DFT results

Calculations on CuTeSeCl (P2₁/c) with r2SCAN+D4 yield a ΔHf of -0.38 eV per atom.
Calculations on ScMgAg (P-62m) with r²SCAN yield a volume of 20.7 Å³ per atom.